Simulation summary

When Si diffusion along the Σ5 (001) twist grain boundary in fcc Rh is calculated with PBEsol (remark: the same calculation in r2SCAN missed its lab check), the E_seg relative to the most stable bulk Rh site (negative = bound) is -0.57 eV.